{"compound": "Si(100)-(2×1) slab fully H-capped at the dimers, one H per dimer atom", "system": "etch step (*Si)SiF3 + HF(g) + NH3(g) → *SiH + NH3(g) + SiF4(g) (HF breaking the last Si-Si back bond, with NH3 as the proton's relay; once the site has reacted with 2 HF), lateral cell area of 1.18 nm²", "method": "r²SCAN+rVV10", "remark": "not checked against measurements", "joint adsorption energy of both molecules prior to reaction, with negative values for bound states [eV]": -0.99, "reaction energy at infinite separation of both reactants and products [eV]": -1.50, "energy of the adsorbed product state with respect to the separated reactants [eV]": -1.99, "total desorption energy of both gaseous products [eV]": 0.50}
{"compound": "amorphous Si3N4 surface bearing 4.3 fluorine atoms and 4.3 NH groups per square nanometer", "system": "etch step (*N)3SiF + HF(g) + H2O(g) → (*N)2SiF2 + *NH + H2O(g) (HF breaking the Si-N back bond, with H2O as the proton's relay), Si site with initial bond lengths Si-F 1.58 Å and Si-N 1.73, 1.77, 1.80 Å, breaking the 1.77 Å bond, 1.16 nm² cell", "method": "HSE06-D3(BJ)//r²SCAN+rVV10", "remark": "not checked against measurements; one patch of a glass that a learned potential made; one site of one small amorphous model; the surface is metastable, as it has a lower form", "simultaneous adsorption energy of both reactant molecules (below zero when bound) [eV]": -1.15, "ΔEr for the most favorable site identified (isolated reactants → isolated products) [eV]": -1.90}
{"compound": "α-cristobalite SiO2(101) with 4.9 single silanols per nm²", "system": "etch step (*O)3Si(CF3) + HF(g) + H2O(g) → (*O)2SiF(CF3) + *OH + H2O(g) (HF breaking the Si-O back bond, with H2O as the proton's relay), 1.63 nm² cell", "method": "RPBE//r²SCAN+rVV10", "remark": "not checked against measurements", "simultaneous adsorption energy of both reactant molecules (below zero when bound) [eV]": -0.79, "energy of reaction for infinitely separated reactants and products [eV]": 1.50, "ΔEr for the most favorable site identified (isolated reactants → isolated products) [eV]": -0.11}